Task: estimate the RPBE result for Hf segregant at the Ti-terminated Mo(110)/TiN(111) coincidence interface (A = 0.98 nm² per solute, coincidence lattice of 14:13 surface meshes, azimuthal rotation 0.8°, TiN strained by 0.2% and -2.7%) (remark: the same calculation in r2SCAN missed its lab check; an idealized interface, with no sites tried inside the TiN).
Answer: Rice-Wang change in the work of separation per solute atom (negative if embrittling) (solute on the TiN fracture surface) 1.31 eV

Task: estimate the r²SCAN result for Ag impurity at the Σ9 (221)[1-10] symmetric tilt grain boundary in face-centered cubic Rh (1 solute atom per 0.87 nm²) (remark: only its sign was checked against measurements; the host has moments that may be an artifact).
Answer: Rice-Wang change in the work of separation per solute atom (negative if embrittling) (solute left where the cleavage finds it) -0.69 eV and change in the work of separation per area (solute left where the cleavage finds it) -0.13 J/m²

Q: What does r²SCAN give for Mn substituting for Mo at the coincidence interface of tetragonal MoSi2(110) with Ti-terminated TiN(111) (A = 0.71 nm² per solute, coincidence lattice of 4:9 surface meshes, azimuthal rotation 0.1°, TiN strained by 0.9% and 0.6%) (remark: this method missed its lab check; an idealized interface, with no sites tried inside the TiN; the conductor would break within itself first)?
A: The Rice-Wang change in the work of separation per solute atom (negative if embrittling) (solute on the MoSi2 fracture surface) is -0.64 eV and the change in the work of separation per area (solute on the MoSi2 fracture surface) is -0.14 J/m².

Task: estimate the r²SCAN result for Mo substituting for Si at the coincidence interface of tetragonal WSi2(110) with Ti-terminated TiN(111) (A = 0.71 nm² per solute, coincidence lattice of 4:9 surface meshes, azimuthal rotation 0.2°, TiN strained by 1.2% and 0.4%) (remark: this method missed its lab check; an idealized interface, with no sites tried inside the TiN; the conductor would break within itself first).
Answer: Rice-Wang change in the work of separation per solute atom (negative if embrittling) (solute on the TiN fracture surface) 2.01 eV and change in the work of separation per area (solute on the TiN fracture surface) 0.45 J/m²

Q: What does r²SCAN give for Zr at the Σ13 (510)[001] STGB in fcc Cu (1 solute atom per 0.98 nm²) (remark: only its sign was checked against measurements)?
A: The Rice-Wang change in the work of separation per solute atom (negative if embrittling) (solute left where the cleavage finds it) is 1.38 eV and the change in the work of separation per area (solute left where the cleavage finds it) is 0.23 J/m².

Task: estimate the r²SCAN result for Mn substitution for Ni at the (111) TB in MnP-type NiSi (1 solute atom per 1.14 nm²) (remark: not checked against measurements; the cut leaves faces that lie above the crystal's plain ones).
Answer: Rice-Wang change in the work of separation per solute atom (negative if embrittling) (solute at its most stable site on either fracture surface) -0.02 eV, change in the work of separation per area (solute at its most stable site on either fracture surface) 0.00 J/m² and free-surface segregation energy from a substitutional site in bulk NiSi (negative if bound) (solute at its most stable site on either fracture surface) -0.35 eV

Task: estimate the PBEsol result for NiAl (CsCl prototype), Σ3 (112)[1-10] symmetric tilt GB, O interstitial (1 solute atom per 0.80 nm²) (remark: not checked against measurements).
Answer: Rice-Wang change in the work of separation per solute atom (negative if embrittling) (solute left where the cleavage finds it) -1.85 eV

Task: estimate the r²SCAN result for Mo at the coincidence interface of Cu(111) with bcc Ta(110) (one impurity atom per 0.78 nm², near-coincidence match of 14:10 surface cells, in-plane rotation 10.2°, misfit accommodated by straining the tantalum 3.1% and -2.7%) (remark: this method missed its lab check; an idealized interface, with no sites tried inside the Ta; the conductor would break within itself first).
Answer: Rice-Wang change in the work of separation per solute atom (negative if embrittling) (solute on the Ta fracture surface) 0.55 eV and change in the work of separation per area (solute on the Ta fracture surface) 0.11 J/m²

Q: What does RPBE give for Pt at the coincidence interface of Cu(111) with N-terminated WC-type TaN(0001) (one solute atom per 0.66 nm², matched at 4:3 surface cells, rotated by 30°, TaN strained by -0.6% and -0.6%) (remark: the same calculation in r2SCAN missed its lab check; an idealized interface, with no sites tried inside the TaN; the fracture surfaces are metastable)?
A: The Rice-Wang change in the work of separation per solute atom (negative if embrittling) (solute on the Cu fracture surface) is -0.06 eV.

Q: What does r²SCAN give for aluminum at the coincidence-lattice interface of rhodium (111) with the (0001) face of β-phase Si3N4 (A = 1.56 nm² per solute, coincidence lattice of 25:3 surface meshes, azimuthal rotation 30°, Si3N4 strained by 2% and 2%) (remark: this method missed its lab check; an idealized interface, with no sites tried inside the Si3N4; the fracture surfaces are metastable; the host has moments that may be an artifact; includes a transfer of charge that parted faces wouldn't have)?
A: The Rice-Wang change in the work of separation per solute atom (negative if embrittling) (solute on the Si3N4 fracture surface) is 0.92 eV and the change in the work of separation per area (solute on the Si3N4 fracture surface) is 0.09 J/m².

Q: What does PBEsol give for the Ru(0001)/Ti(0001) coincidence interface with a solute Si atom (one impurity atom per 1.01 nm², near-coincidence match of 16:13 surface cells, in-plane rotation 13.9°, misfit accommodated by straining the titanium 2.2% and 2.2%) (remark: the same calculation in r2SCAN missed its lab check; an idealized interface, with no sites tried inside the Ti; a lower structure may exist; the conductor would break within itself first)?
A: The Rice-Wang change in the work of separation per solute atom (negative if embrittling) (solute on the Ru fracture surface) is -0.59 eV.

Task: estimate the r²SCAN result for Ni substituting for Al at the Σ3 (112)[1-10] symmetric tilt grain boundary in IrAl with the CsCl structure (1 solute atom per 0.88 nm²) (remark: not checked against measurements).
Answer: Rice-Wang change in the work of separation per solute atom (negative if embrittling) (solute at its most stable site on either fracture surface) 1.00 eV, change in the work of separation per area (solute at its most stable site on either fracture surface) 0.18 J/m² and free-surface segregation energy from a substitutional site in bulk IrAl (negative if bound) (solute at its most stable site on either fracture surface) 0.64 eV

Q: What does PBEsol give for Zr at the Ir(111)‖3C-SiC(111) coincidence interface, SiC being Si-terminated (A = 0.77 nm² per solute, coincidence lattice of 4:3 surface meshes, azimuthal rotation 30°, SiC strained by 1.9% and 1.9%) (remark: the same calculation in r2SCAN missed its lab check; an idealized interface, with no sites tried inside the SiC; the conductor would break within itself first; includes a transfer of charge that parted faces wouldn't have)?
A: The Rice-Wang change in the work of separation per solute atom (negative if embrittling) (solute on the SiC fracture surface) is 2.69 eV.

Task: estimate the r²SCAN result for indium at the coincidence-lattice interface of copper (111) with the (0001) face of β-phase Si3N4 (A = 0.50 nm² per solute, coincidence lattice of 9:1 surface meshes, azimuthal rotation 0°, Si3N4 strained by -0.3% and -0.3%) (remark: this method missed its lab check; an idealized interface, with no sites tried inside the Si3N4; the conductor would break within itself first; the fracture surfaces are metastable; holds only for this coverage, as the guest rebuilds the face; includes a transfer of charge that parted faces wouldn't have).
Answer: Rice-Wang change in the work of separation per solute atom (negative if embrittling) (solute on the Si3N4 fracture surface) -0.88 eV and change in the work of separation per area (solute on the Si3N4 fracture surface) -0.28 J/m²

Task: estimate the r²SCAN result for Ti segregated at the Σ5 (210)[001] symmetric tilt grain boundary in fcc Al (1 solute atom per 0.89 nm²) (remark: only its sign was checked against measurements; may depend on the cell's size).
Answer: Rice-Wang change in the work of separation per solute atom (negative if embrittling) (solute at its most stable site on either fracture surface) 0.25 eV and change in the work of separation per area (solute at its most stable site on either fracture surface) 0.04 J/m²

Task: estimate the PBEsol result for the Cr atom at the [1-100]-axis symmetric tilt grain boundary on the (11-21) plane of hcp Ru (1 solute atom per 0.84 nm²) (remark: only its sign in r2SCAN was checked against measurements).
Answer: Rice-Wang change in the work of separation per solute atom (negative if embrittling) (solute at its most stable site on either fracture surface) 0.10 eV